Calculations on scandium sesquitelluride (space group P-3m1) with HSE06+D3(BJ) yield a calculated min. direct gap of 1.929 eV.

With DD-RSH-CAM, we obtain for Mg2Ga2S2Se3 (space group P-3m1) a calculated min. direct gap of 2.137 eV.

With GW (G0W0 from HSE06), we obtain for BaSI (space group Immm) a calculated min. direct gap of 4.402 eV.

With HSE06, we obtain for Zn4Al3GaAs4O4 (space group P1) a calculated min. direct gap of 1.497 eV and a hole effective mass m_h* harmonically averaged over directions of 0.696 m_0.

With r2SCAN-L, we obtain for Cd3S2Te (space group P3m1) a calculated min. direct gap of 0.194 eV.

Calculations on Sc2InGaN4 (space group Pm) (lattice parameters set to Sc2InAlN4 values) with SOGGA yield a calculated min. direct gap of 1.631 eV.

Calculations on CdZn2S2Se (space group C222) (+1% biaxial strain in the (001) plane) with HISS yield a calculated min. direct gap of 2.376 eV, an E_strain of 1.525 meV per atom and a direction-averaged in-plane stress σ_ip (positive for tension) of 1.202 GPa.

With PBEsol, we obtain for Ba4AsSe2Br (space group P2/m) (lattice parameters set to Ba4AsSe2Cl values) a calculated min. direct gap of 0.294 eV.